GW (G0W0 from PBE) gives PdSBr [#12] a calculated band gap of 1.40 eV.
optB88-vdW predicts that ordered BaI<sub>1.5</sub>Br<sub>0.5</sub> [#164] has a volume of 39.5 Å³ per atom.
PET-OMAD-S (machine-learned potential) predicts that Mg<sub>2</sub>ZnAs<sub>2</sub> [#72] (-3% uniaxial strain along [001]) has an energy relative to the unstrained cell of 3.785 meV/atom and a uniaxial stress, positive in tension of -2.113 GPa.
DFT-LDA predicts that Rb<sub>2</sub>CaMgSb<sub>2</sub> [#115] (remark: doubtful) has a hole mass (harmonic mean over directions) of 0.807 m_e.
optB88-vdW gives C<sub>12</sub>H<sub>12</sub>S<sub>4</sub> [#14] a hole mass (harmonic mean over directions) of 0.900 m_e.
rVV10 predicts that CHF<sub>3</sub> [#173] (at 8 GPa) (remark: doubtful: two programs disagree under rVV10) has an electron effective mass of 3.12 electron masses.
DFT-LDA gives Zr<sub>2</sub>Ni<sub>4</sub>ZnAl [#164] a density of states within about 0.2 eV of the Fermi level of 0.694 states/eV per atom.
SOGGA11 predicts that ordered Au<sub>4</sub>AgIn<sub>0.5</sub>Ga<sub>0.5</sub> [#12] (C2/m order) has a density of states within about 0.4 eV of the Fermi level of 0.295 states/eV per atom.